* ThFe2Si2 [I4/mmm]: DFT-r2SCAN largest atomic moment 2.31 μB, magnetisation 0.00 T, size of the spin polarisation at Fermi level 0.0 %, lead of parallel spins over the best other order -43 meV per magnetic atom